CuFe₂S₃Br (Cm, #8)
functional: r2SCAN
magnetic moment per atom: 0.00 Bohr magnetons per atom

CrV₃O₆ (R3, #146)
functional: r²SCAN+U
density ρ: 4.97 g cm⁻³
signed distance to the hull of all other phases (positive above): 3 meV/atom

Ba₂CuPdO₄ (C2/m, #12)
functional: r²SCAN+rVV10
calculated direct band gap: 1.28 eV

Sr₃TiO₅ (C2, #5)
functional: the RPA on formation and cohesion (on PBEsol's orbitals)
RPA atomization energy per atom: 5.50 eV atom⁻¹